Formula & Space group & Method & DOS(E$_{F}$) [per eV per atom] \\
\hline
BaMn$_{4}$O$_{8}$ & I4/m, #87 & r²SCAN+U & 0.17 \\
Zr$_{2}$CuAs & P2$_{1}$/m, #11 & r²SCAN & 0.66 \\
Ce$_{3}$PrNd$_{2}$N$_{6}$ & C2/m, #12 & r²SCAN & 0.52 \\
Ti$_{3}$PdPt$_{2}$ZnIn$_{2}$ & Amm2, #38 & r²SCAN & 0.29 \\
ordered Ti$_{2}$In$_{2.5}$Al$_{0.5}$ & P4/m, #83 & r²SCAN & 0.52 \\
Sc$_{2}$MnFeGe$_{2}$ & Ibam, #72 & r²SCAN & 0.34 \\
Mg$_{2}$Ir$_{3}$Zn$_{3}$ & Amm2, #38 & r²SCAN & 0.44 \\
Mg13In3 & Amm2 & r²SCAN & 0.34 \\